When a Pt-on-Pd substitution (Pt$_\text{Pd}$) (site 6 of 7) in B$_{2}$Pd$_{13}$ (space group P$\bar{1}$) (substituted fraction x = 1/26) is calculated with r²SCAN+SOC (remark: doubtful: it includes the strain energy of another functional's geometry), the substitution energy is 0.04 eV. We ran r²SCAN+rVV10 on Mo substituting for Hf in Hf2NbPd9 (space group P4/mmm) (1 in 4) and found that its substitution energy is 3.19 eV. We ran r²SCAN+D3(BJ)+SOC on the Ag$_{2}$Pt$_{3}$(110) surface (space group I4/mmm) (5.9 Å thin film) and found that its calculated band gap is 0.00 eV. We ran PBEsol on ScIn2N3 (space group P-3m1) (remark: without LO-TO splitting) and found that its highest zone-center phonon frequency is 585 cm⁻¹. When the (11-20) surface of Hg3ZnSe2Te2 (space group R3m) (8.8 Å film) is calculated with HSE06, the ionization potential is 5.64 eV. When Al$_{2}$Te$_{5}$ (space group C2/m) is calculated with HSE06+D3(BJ), the calculated widest gap near the Fermi level is 1.235 eV and the calculated gap between filled and empty levels is 1.235 eV. When the Mo$_{5}$V$_{2}$(001) surface (space group C2/m) (13.6 Å thin film) is calculated with LDA, the work function is 4.13 eV. We ran r2SCAN on CdZn3S3Te (space group Cm) and found that its lattice constant a is 14.99 Å, its lattice constant b is 3.987 Å and its lattice constant c is 6.950 Å. We ran r2SCAN on Sr2GaSbP (space group P21/m) and found that its volume is 30.4 Å³ per atom. We ran PBEsol on Pd$_{8}$Si (space group I4/mmm) and found that its formation energy is -0.22 eV per atom. When KTe$_{2}$Tl (space group I4/mcm) is calculated with r2SCAN, the calculated band gap is 0.29 eV. We ran r2SCAN on CdCsPbRb (space group Ama2) and found that its volume is 45.6 Å³ per atom. When the Ca$_{3}$N$_{6}$YZr$_{2}$(010) surface (space group C2/m) (5.0 Å thin film) is calculated with PBEsol, the work function is 3.66 eV. We ran r2SCAN on the (110) surface of Zr4NbPd3 (space group P4/mmm) (9.6 Å film) and found that its surface energy is 1.65 J/m². When BiMnPd$_{6}$ (space group P4/mmm) is calculated with r2SCAN, the density of states within about 0.4 eV of the Fermi level is 0.609 states/eV per atom, the spin polarisation near the Fermi level is -3.52 % and the largest spin moment on one atom is 4.214 μB. We ran PBEsol on a neutral Al vacancy defect (Vac$_\text{Al}$) (next to 2 Ag, 4 Al and 6 Ti) in AgAl$_{4}$Ti$_{3}$ (space group P2/m) (32-atom supercell) and found that its density of states within about 0.4 eV of the Fermi level is 0.785 states/eV per atom. We ran PBEsol on Sc4SSe5 (space group C2/m) (remark: doubtful: it relaxed to a cell whose proportions differ from the given one's by over 8%) and found that its density of states within about 0.4 eV of the Fermi level is 0.180 states/eV per atom. We ran HSE06 on Ge$_{2}$Ru$_{2}$Zr (space group I4/mmm) and found that its formation energy is -0.62 eV per atom. When a Sb-on-Mo substitution (Sb$_\text{Mo}$) in A15 GeMo$_{3}$ (space group Pm$\bar{3}$n) (substituted fraction x = 1/24) is calculated with PBEsol, the density of states within about 0.4 eV of the Fermi level is 0.541 states/eV per atom. We ran optB86b-vdW on the Cu$_{2}$In$_{2}$Sb(100) surface (space group C2/m) (17.2 Å thin film) (remark: doubtful: it includes the strain energy of another functional's geometry) and found that its surface energy is 0.61 J/m². We ran r2SCAN on an Ag-on-Fe substitution (Ag$_\text{Fe}$) in FeLa$_{2}$LiO$_{6}$ (space group R$\bar{3}$) (substituted fraction x = 1/4) (remark: not the ground state) and found that its lattice constant a is 5.494 Å, its lattice constant c is 13.15 Å, its mean distance from the doped site to its 6 nearest neighbours is 1.968 Å and its change in volume per atom is 2.167 %. We ran r2SCAN on the AuLa$_{3}$Rh(110) surface (space group Cmcm) (11.7 Å thin film) and found that its mean distance to the nearest neighbour is 2.811 Å, its distance between the film's outermost nuclei is 10.23 Å and its shortest distance between two atoms is 2.562 Å. We ran vdW-DF3-opt1 on the Au$_{3}$Cu$_{2}$In$_{3}$Pd(10$\bar{1}$0) surface (space group P$\bar{6}$2m) (19.8 Å thin film) (remark: doubtful: it includes the strain energy of another functional's geometry) and found that its surface energy is 1.13 J/m². We ran mTASK on an In-on-Cd substitution (In$_\text{Cd}$) (site 4 of 4) in Cd$_{2}$S$_{2}$TeZn (space group P3m1) (6.25% In doping) (remark: doubtful: the moment doesn't fit the electron count, so bands are partly filled on this k-mesh) and found that its net spin moment of the cell is 0.778 μB and its largest spin moment on one atom is 0.262 μB. We ran r²SCAN+rVV10 on the O$_{6}$Ta$_{2}$Ti(001) surface (space group P4$_{2}$/mnm) (4.4 Å thin film) and found that its calculated band gap is 1.44 eV. We ran PET-OMat-S (machine-learned potential) on Ge$_{4}$Nb$_{2}$Sb$_{4}$TaV (space group I4mm) and found that its shear modulus (Hill average) is 71.72 GPa, its Young's modulus (Hill average) is 179.0 GPa, its highest zone-centre vibration of the computed cell is 260.5 cm⁻¹, its energy of mixing from NbVGe2Sb2 and NbTaGe2Sb2 in the P4mm structure is 2.956 meV/atom, its Poisson's ratio (Hill average) is 0.248 and its longitudinal speed of sound in a polycrystal is 4.966 km/s. When Al$_{2}$Au$_{8}$Zn (space group P$\bar{1}$) is calculated with PBEsol, the bulk modulus is 146 GPa. We ran PET-OMat-S (machine-learned potential) on Ag$_{4}$Au (space group I4/mmm) and found that its shear modulus (Hill average) is 21.81 GPa, its Young's modulus (Hill average) is 60.79 GPa, its elastic constant C11 is 129.7 GPa, its elastic constant C12 is 66.13 GPa, its elastic constant C13 is 88.59 GPa and its elastic constant C33 is 111.9 GPa. When the AlAs$_{2}$Ga(11$\bar{2}$0) surface (space group P$\bar{3}$m1) (9.4 Å thin film) is calculated with PBEsol, the calculated band gap is 0.00 eV. When Pd8Zn2Se (space group P4/mmm) is calculated with BEEF-vdW, the density of states within about 0.4 eV of the Fermi level is 0.661 states/eV per atom. When Cl$_{6}$PuRb$_{2}$ (space group P$\bar{3}$m1) is calculated with r2SCAN, the net magnetic moment is 0.44 μB per atom. We ran LDA (VWN) on PdPt$_{14}$W (space group P4/mmm) and found that its density of states within about 0.4 eV of the Fermi level is 1.224 states/eV per atom.